PSG with a cation fraction P/(P + Si) of 1/9 (model Si₃₂P₄O₇₄), reaction P=O + NH3 → P(NH2)-OH of one molecule with one P=O bond, at one 1.45 Å bond picked as typical, with the attacked P bonded to 4 O, and the double bond's O to 1 P, before the molecule comes by r²SCAN+rVV10 (remark: the glass is a bond-switching model) -> Bader charge of the attacked P 3.77 e, Bader charge of the double bond's O -1.47 e
BPSG (Si₂₈B₆P₄O₇₅ model, Si:B:P = 14:3:2), reaction P-O + H2 → P-H + H-O of one molecule with one P-O bond, one typical 1.56 Å bond, attacked P coordination: 4 O, leaving O coordination: 1 P + 1 Si, angle at leaving O: 147°, molecule adjacent, before reaction by r²SCAN+rVV10 (remark: the glass is a bond-switching model) -> Bader charge of the attacked P 3.77 e, Bader charge of the leaving O -1.61 e, Bader charge of the molecule's attacking H 0.02 e, Bader charge of the transferred H -0.02 e